Simulation summary

When sliding parallel WGe2N4 bilayer, from AbBcBbA BcCaCcB to AbBcBbA CaAbAaC stacking (sites labeled bottom to top, uppercase for anions and lowercase for cations) is calculated with DFT (LDA) (remark: not checked against measurements), the 2D stiffness coefficient C11 of a single layer is 489.5 N/m and the 2D stiffness coefficient C12 of a single layer is 156.5 N/m.

When a bilayer of α-In2Se3-type In2S3 (fourfold side up) on α-In2Se3-type In2S3 (fourfold side down) sliding from AbBcA BaCcB to AbBcA CbAaC stacking (at +4% biaxial strain, sites lettered from the bottom, anions in capitals) is calculated with r2SCAN+rVV10 (remark: not checked against measurements), the 2D stiffness coefficient C11 of a single layer is 66.6 N/m and the 2D stiffness coefficient C12 of a single layer is 25.4 N/m.